Computed values

A silver dopant on an antimony site in stibnite Sb2S3 (at the 4c position, 6 × S at ⟨d⟩ = 2.84 Å) was studied in r2SCAN+rVV10, where its Bader charge on Ag for defect charge state q = +2 equals 0.57 e, its Bader charge on Ag for defect charge state q = 0 equals 0.47 e, its Bader charge on Ag for defect charge state q = -1 equals 0.52 e, its Bader charge on Ag for defect charge state q = -2 equals 0.44 e and its Bader charge on Ag for defect charge state q = -4 equals 0.38 e.
Within r2SCAN meta-GGA, an interstitial silver atom in fluorite CeO2 (remark: this charge state isn't settled) is found to have a Bader charge on Ag for defect charge state q = +3 of 0.97 e.
Within r2SCAN meta-GGA, an interstitial silver atom in wurtzite BeO [P63mc] (remark: this charge state isn't settled; may be far off, from a poor partition) is found to have a Bader charge on Ag for defect charge state q = -3 of -0.75 e and a Bader charge on Ag for defect charge state q = -4 of -1.02 e.
Within r2SCAN+rVV10, an interstitial silver atom in alpha-GeSe [Pnma] is found to have a Bader charge on Ag for defect charge state q = +1 of 0.22 e and a Bader charge on Ag for defect charge state q = -1 of 0.09 e.